r2SCAN predicts that ThHg₃ (P6₃/mmc, #194) has a density of states within about 0.4 eV of the Fermi level of 0.578 states/eV per atom.